Simulation summary

- NiCu (Pm-3m, cubic), constrained to the PdCu lattice: DFT-r2SCAN magnetization M 0.2 μB per atom